Computed values

* NaAg3TiS4 (space group P-43m): r2SCANh calculated E_gap 2.42 eV
* LaBC8 (space group C2/m): GGA-PBE crystallographic density D_x 3.43 g/cm³, energy relative to competing phases 46 meV atom⁻¹, cohesion energy 7.43 eV atom⁻¹, density of states at the Fermi energy 0.28 per eV per atom